the reaction Hdmpd* → dmpd* + H* on Ru(10-15) (Hdmpd: 2,4-dimethyl-1,3-pentadiene, dmpd: 2,4-dimethylpentadienyl) was studied in optB88-vdW//rev-vdW-DF2 (remark: not checked against measurements), where its reaction energy with each species adsorbed separately equals -0.56 eV.